Calculated properties

crystal  space group  system  functional  remark  result  lab value
AgCd2GaS4  Pmn21  -  AMSET (on r²SCAN's bands)  -  mobility of electrons in the photodiode 248.7 cm²/(V s); mobility of holes in the photodiode 15.7 cm²/(V s)  -
Ca5CuSi3  #193  -  r²SCAN  -  density 2.57 g/cm³; energy above competing phases 227 meV/atom; cohesive energy 3.43 eV/atom; states at Fermi level 0.48 per eV per atom  -
AsCd2P3Si2  #5  -  G0W0@r²SCAN (with r²SCAN's spin-orbit coupling added)  -  computed least direct gap by G0W0 with spin-orbit coupling 2.02 eV; computed excess of the least direct gap over the band gap by G0W0 with spin-orbit coupling 0.00 eV  -
O5TaTiTl  #62  -  r²SCANh  -  formation energy -2.81 eV/atom  -
CdMgTe4Zn2  #121  -  derived from HSE06 and from r²SCAN's bands fitted to HSE06's (with spin-orbit coupling)  -  computed band gap with spin-orbit coupling 1.96 eV  -
perovskite CaO3Ti  #62  -  r²SCAN with independent particles and HSE06's gap, at 589 nm  -  birefringence at 589 nm, if that lies below the direct gap 0.006; refractive index at 589 nm, if that lies below the direct gap 2.32  -
N5ScTi4  #71  -  phonons alone in r²SCAN, at 300 K  -  mean free path of electrons at 300 K in r2SCAN, with any correction for spin-orbit coupling 3.9 nm; phonon-limited resistivity at 300 K 24.12 μΩ cm  -
MgMnO7P2  #5  (20-1) facet  r²SCAN+U  -  surface energy 0.86 J/m2  -
H4Th2Tl  #140  -  r²SCAN+rVV10  -  shear modulus 62 GPa; Young's modulus 155 GPa  -
Cs2GeTe4  #62  -  an optimally tuned hybrid (PBE-based)  -  tuned share of exact exchange at short range 37.3 %; spread of the Wannier function that it's tuned on 3.40 Å²  -
Sb2Se2S  R-3m  -  rev-vdW-DF2  -  magnetic moment 0.00 μB/atom  -
CuMg2  #70  -  r²SCAN  -  computed band gap 0.00 eV  band gap = 0 eV (metallic, no gap)
Tl2SnTeSe4  I4/mcm  -  r²SCAN+rVV10  -  shear modulus 14 GPa; Young's modulus 36 GPa  -
Fe13Ge2  #12  (10-1) facet  r²SCAN  -  surface energy 2.31 J/m2  -
BHf5Sb3  #193  -  r²SCAN  -  magnetic moment 0.00 μB/atom  -
Cs2AgTaTe4  Fddd  -  HSE  -  computed band gap 2.19 eV  -
CaHNaO4Si  #4  -  r²SCANh  -  static dielectric constant 8.5  -
Cr2O6Te  #136  -  r²SCAN  -  highest zone-centre line's slope with pressure 5.26 cm⁻¹ per GPa; highest zone-centre line's Grüneisen parameter 1.50; highest Raman-active line's slope with pressure 5.26 cm⁻¹ per GPa; least Grüneisen parameter of a zone-centre line above 50 cm⁻¹ -5.30; bulk modulus under hydrostatic pressure 222 GPa; highest vibration at Γ, without the longitudinal shift 779 cm⁻¹  -
InO4V-III  -  -  BSE on r²SCAN  -  linear dichroism of the O K edge 3.30 Mb; depth of the O K edge's first peak under the conduction band by the Bethe-Salpeter equation 2.8 eV  -
In3O5Rb  #62  (101) facet  r²SCAN  -  ionization potential 4.72 eV  -
Ca3GeN3  #148  (3-2-12) facet  r²SCAN  -  surface energy 0.86 J/m2  -
β-NNb2  -  -  r²SCAN+rVV10  -  plasma frequency along a 3.58 eV; plasma frequency along b 3.58 eV; plasma frequency along c 4.50 eV; highest plasma frequency of any direction 4.50 eV  -
InO5Sr4  #79  -  r²SCAN+rVV10  -  formation energy -2.64 eV/atom  -
As2Mn2O9Ra  #5  -  r²SCAN+U  the magnetic order is undecided  largest atomic moment 3.23 μB; magnetisation 0.45 T; lead of parallel spins over the best other order 0.0 meV per magnetic atom  -
AuSbSr2  #225  carriers: electrons, level: amset, length: 16, thickness: 5, oxide: 1, gates: 2, supply: 0.7, off: -8  r²SCAN  with a gap too narrow to bar tunnelling  subthreshold swing of the n-type transistor 77 mV per decade; drain-induced barrier lowering of the n-type transistor 100 mV/V  -
low-temperature orthorhombic La2NiO4  -  -  HSE06, on the structure from r²SCAN+U, of the electrons alone, at long wavelengths  -  birefringence 0.093; refractive index 2.146  -
Ca2MnO6Ti  #14  temperature: 300  HSE  -  share of the heat-carrying phonons' scattering that is by four-phonon collisions at 300 K by the Boltzmann equation in HSE06 8.5 %; free path beyond which half of the heat is carried at 300 K by the Boltzmann equation in HSE06 17.5 nm  -
Er3GaS6  #36  -  r²SCAN, of the electrons alone, at long wavelengths  -  birefringence 0.059; refractive index 2.465  -
CuMn2O5  #15  -  r²SCAN+U  -  largest atomic moment 2.61 μB; magnetisation 0.75 T; lead of parallel spins over the best other order -39 meV per magnetic atom  -
As2TeSe2  C2/m  -  AMSET without the carriers' screening of phonons (r²SCAN's bands fitted to HSE06's, with spin-orbit coupling)  -  Seebeck coefficient with 10¹⁹ electrons per cm³ at 600 K by AMSET -276 μV/K; rate at which polar phonons scatter electrons in the pure crystal at 600 K 86.9 per ps; share of polar phonons in the pure crystal's scattering of electrons at 600 K 89 %  -
YNb2O6  C2/m  -  r²SCAN+rVV10  -  density 5.08 g/cm³; energy above competing phases 114 meV/atom; cohesive energy 7.06 eV/atom; states at Fermi level 0.17 per eV per atom  -
Hf2Pt3  #139  (112) facet  r²SCAN  -  work function 4.12 eV  -